PET-MAD-S 1.6 (machine-learned potential) run on ordered KBr₀.₂₅Cl₀.₇₅ (No. 221) finished: mixing energy relative to KCl and KBr in the Fm3̄m structure = 9.047 meV per atom